DFT results

amorphous In-Ga-Zn oxide (In:Ga:Zn = 2:1:3), O atom (bonded to 3 In and 1 Zn; 3.37 Å from the defect) at interstitial H (charge -1; as H on metal; nearest metals Zn at 1.7 Å, Ga at 1.8 Å, In at 2.6 Å, Ga at 3.0 Å and Zn at 3.0 Å); DFT-r2SCAN (remark: not checked against measurements; a learned potential made the glass; usually not the lowest form at this charge; without the cell's charged background, about 0.2 eV higher per unit of positive charge; with the core hole its sign may differ); O 1s XPS binding energy shift (initial-state approximation) referenced to the mean of all O sites in the defect-free film -0.29 eV; initial-state O 1s core-level binding energy shift relative to the same atom in the defect-free structure 0.02 eV